Computed values

With PET-MAD-S 1.6 (machine-learned potential), we obtain for YTeF (P63mc) a bulk modulus K of 63 GPa.
Calculations on Ga5In3P2As6 (R3m, no. 160) (-0.8% biaxial strain in the (0001) plane) with DFT (r2SCAN) (remark: without LO-TO splitting) yield a highest Γ-point phonon frequency of 365 cm⁻¹.
Calculations on VNbZrN3 (P6322, no. 182) with HISS yield an average volume per atom of 10.9 Å3/atom.
With DFT-PBEsol, we obtain for Ta4Pd3Pt3 (Cmmm) a longitudinal wave speed c_L in a polycrystal of 4.598 km s⁻¹, a transverse wave speed c_T in a polycrystalline solid of 2.347 km s⁻¹ and a Θ_D (elastic) of 312.9 K.
With hybrid DFT (HSE06), we obtain for Li2MgTiSe4 (I-4) a frequency of the lowest Γ-point optical mode (negative values denote imaginary frequencies) of 66.90 cm⁻¹.
With hybrid DFT (HSE06), we obtain for Ru2ZrSi (Fm-3m, no. 225) a theoretical bandgap of 0.94 eV.
With EV93, we obtain for GaIn4PAs4 (R3m, no. 160) (remark: doubtful: the gap is so narrow that the bands may be inverted) an effective mass of electrons of 0.03 m0.
With hybrid DFT (HSE06), we obtain for Hf2WAg (P4/mmm) an average volume per atom of 19.3 Å3/atom.